Computed values

Pd<sub>2</sub>AuSi<sub>4</sub> (R-3m, No. 166) / DFT (PBEsol) / density of electronic states g(E) within roughly 0.2 eV on either side of the Fermi level 0.287 states/eV per atom
LaRuIn<sub>4</sub> (Pmma, No. 51), (001) face, 14.8-Å-thick slab / HSE06 hybrid DFT / density of electronic states g(E) within roughly 0.2 eV on either side of the Fermi level 0.374 states/eV per atom
RhCu<sub>2</sub>Al<sub>3</sub> (P4/mmm, No. 123) / DFT (PBEsol) / density of electronic states g(E) within roughly 0.2 eV on either side of the Fermi level 0.352 states/eV per atom / elastic stiffness constant C<sub>11</sub> 159.7 GPa / elastic stiffness constant C<sub>12</sub> 162.7 GPa / elastic stiffness constant C<sub>13</sub> 128.8 GPa / elastic stiffness constant C<sub>33</sub> 216.8 GPa / elastic stiffness constant C<sub>44</sub> 100.9 GPa
Sc4Rh2CuZn (R-3m), (10-10) surface, 3.9 Å film / DFT (PBEsol) / density of electronic states g(E) within roughly 0.2 eV on either side of the Fermi level 0.903 states/eV per atom
RhCo (I4<sub>1</sub>/amd, No. 141), (110) face, 10.2-Å-thick slab / HSE06 hybrid DFT / density of electronic states g(E) within roughly 0.2 eV on either side of the Fermi level 0.401 states/eV per atom / spin polarization P close to the Fermi level -49.47 % / maximum local spin moment 2.394 μ_B
Zr2Zn3 (Fdd2), (100) surface, 9.3 Å film / r²SCAN+SOC / density of electronic states g(E) within roughly 0.2 eV on either side of the Fermi level 1.155 states/eV per atom
SnTiNb2S8 (C2), sheet, 1 layer / r²SCAN+SOC / density of electronic states g(E) within roughly 0.2 eV on either side of the Fermi level 0.409 states/eV per atom
ordered Ta<sub>0.5</sub>Nb<sub>1.5</sub>C (Pmn2<sub>1</sub>, No. 31), (100) face, 9.2-Å-thick slab / DFT (PBEsol) / density of electronic states g(E) within roughly 0.2 eV on either side of the Fermi level 0.584 states/eV per atom
Mg<sub>2</sub>Ag<sub>2</sub>In (P4/mbm, No. 127) / HSE06 hybrid DFT (remark: doubtful) / density of electronic states g(E) within roughly 0.2 eV on either side of the Fermi level 0.205 states/eV per atom
TaV<sub>5</sub>C<sub>4</sub>, (100) thin film, ~12 Å thick, indexed on the ordered crystal's axes, outermost V replaced by Nb / HSE06 hybrid DFT / density of electronic states g(E) within roughly 0.2 eV on either side of the Fermi level 0.350 states/eV per atom
Co<sub>2</sub>WSi<sub>2</sub> (I4/mmm, No. 139), (100) face, 7.0-Å-thick slab / HSE06 hybrid DFT / density of electronic states g(E) within roughly 0.2 eV on either side of the Fermi level 0.428 states/eV per atom
Ir<sub>4</sub>Co<sub>5</sub> (I4/mmm, No. 139), (100) face, 7.7-Å-thick slab / HSE06 hybrid DFT / density of electronic states g(E) within roughly 0.2 eV on either side of the Fermi level 0.496 states/eV per atom / spin polarization P close to the Fermi level -6.30 % / maximum local spin moment 2.312 μ_B
Sn<sub>3</sub>Si<sub>6</sub>C (Imm2, No. 44) / MS-B86bl / density of electronic states g(E) within roughly 0.2 eV on either side of the Fermi level 0.128 states/eV per atom
TiW<sub>3</sub> (Fm-3m, No. 225) / r2SCAN meta-GGA / density of electronic states g(E) within roughly 0.2 eV on either side of the Fermi level 0.776 states/eV per atom / average band velocity magnitude at E<sub>F</sub> 5.868 10⁵ m/s
W<sub>5</sub>Mo<sub>4</sub>, (100) thin film, approx. thickness 9 Å, Ru instead of the outermost W / r2SCAN meta-GGA / density of electronic states g(E) within roughly 0.2 eV on either side of the Fermi level 0.734 states/eV per atom
CoPtCu<sub>2</sub> (I-4m2, No. 119), (100) face, 3.7-Å-thick slab / r2SCAN meta-GGA / density of electronic states g(E) within roughly 0.2 eV on either side of the Fermi level 0.528 states/eV per atom / spin polarization P close to the Fermi level -42.52 % / maximum local spin moment 2.204 μ_B
SrMnSi, (100) film, about 10 Å thick (on the ordered crystal's own axes), with Ba for the outermost Sr / HSE12 / density of electronic states g(E) within roughly 0.2 eV on either side of the Fermi level 0.251 states/eV per atom / spin polarization P close to the Fermi level 23.70 % / maximum local spin moment 3.615 μ_B
Ti<sub>2</sub>MoCu (Fm-3m, No. 225) / r2SCAN meta-GGA / density of electronic states g(E) within roughly 0.2 eV on either side of the Fermi level 0.777 states/eV per atom / average band velocity magnitude at E<sub>F</sub> 3.580 10⁵ m/s
AuSn4Sb2 (C2/m) / MVS / density of electronic states g(E) within roughly 0.2 eV on either side of the Fermi level 0.316 states/eV per atom
V<sub>2</sub>Ru (Cmcm, No. 63) / MS-B86bl / density of electronic states g(E) within roughly 0.2 eV on either side of the Fermi level 0.644 states/eV per atom
Ti<sub>5</sub>WCo<sub>4</sub> (P4/mmm, No. 123), (110) face, 4.3-Å-thick slab / DFT (PBEsol) (remark: doubtful) / density of electronic states g(E) within roughly 0.2 eV on either side of the Fermi level 1.005 states/eV per atom
ordered Hf<sub>0.5</sub>Ti<sub>0.5</sub>Ag (P4mm, No. 99), (110) face, 9.4-Å-thick slab / DFT (PBEsol) / density of electronic states g(E) within roughly 0.2 eV on either side of the Fermi level 0.834 states/eV per atom
WRu<sub>6</sub>Al<sub>5</sub> (Cmmm, No. 65), (010) face, 6.3-Å-thick slab / MGGAC / density of electronic states g(E) within roughly 0.2 eV on either side of the Fermi level 0.554 states/eV per atom
half-Heusler MgPdSb (F-43m), (110) surface, 6.6 Å film / rMGGAC / density of electronic states g(E) within roughly 0.2 eV on either side of the Fermi level 0.691 states/eV per atom